Computed values

Y$_{2}$ReC$_{2}$ (Pnma), r2SCAN-optimized geometry with lattice parameters b < a < c | HSE06 + Boltzmann transport with a constant mean free path (remark: the same calculation in r2SCAN missed its lab check; the mean Hall coefficient's sign depends on the scattering that is assumed) | ordinary weak-field Hall coefficient at 295 K (negative if electron-like) (field along a): -0.818 ×10⁻¹⁰ m³/C | ordinary weak-field Hall coefficient at 295 K (negative if electron-like) (field along b): 12.7 ×10⁻¹⁰ m³/C | ordinary weak-field Hall coefficient at 295 K (negative if electron-like) (field along c): -3.92 ×10⁻¹⁰ m³/C | ordinary weak-field Hall coefficient at 295 K (negative if electron-like) (averaged over directions): 2.66 ×10⁻¹⁰ m³/C
zirconium diarsenide (Pnma), r2SCAN-optimized geometry with lattice parameters b < a < c | r²SCAN with spin–orbit coupling + Boltzmann transport with a constant relaxation time (remark: the same calculation in r2SCAN missed its lab check on Hall coefficients for a constant mean free path; the mean Hall coefficient's sign depends on the scattering that is assumed; so anisotropic that a polycrystal's value can lie far from the mean) | ordinary weak-field Hall coefficient at 295 K (negative if electron-like) (field along a): 47.6 ×10⁻¹⁰ m³/C | ordinary weak-field Hall coefficient at 295 K (negative if electron-like) (field along b): -32.1 ×10⁻¹⁰ m³/C | ordinary weak-field Hall coefficient at 295 K (negative if electron-like) (field along c): 6.61 ×10⁻¹⁰ m³/C | ordinary weak-field Hall coefficient at 295 K (negative if electron-like) (averaged over directions): 7.38 ×10⁻¹⁰ m³/C
Rh3In2S2 (R-3m), r2SCAN structure | LAK + Boltzmann transport with a constant mean free path (remark: the same calculation in r2SCAN missed its lab check) | ordinary weak-field Hall coefficient at 295 K (negative if electron-like) (field along a): 4.47 ×10⁻¹⁰ m³/C | ordinary weak-field Hall coefficient at 295 K (negative if electron-like) (field along c): 6.98 ×10⁻¹⁰ m³/C | ordinary weak-field Hall coefficient at 295 K (negative if electron-like) (averaged over directions): 5.30 ×10⁻¹⁰ m³/C
HfOsSi (Ima2), r2SCAN-relaxed structure, c < a < b | r²SCAN with spin–orbit coupling + Boltzmann transport with a constant mean free path (remark: the same calculation in r2SCAN missed its lab check; so anisotropic that a polycrystal's value can lie far from the mean) | ordinary weak-field Hall coefficient at 295 K (negative if electron-like) (field along a): 9.44 ×10⁻¹⁰ m³/C | ordinary weak-field Hall coefficient at 295 K (negative if electron-like) (field along b): 4.39 ×10⁻¹⁰ m³/C | ordinary weak-field Hall coefficient at 295 K (negative if electron-like) (field along c): -5.95 ×10⁻¹⁰ m³/C | ordinary weak-field Hall coefficient at 295 K (negative if electron-like) (averaged over directions): 2.62 ×10⁻¹⁰ m³/C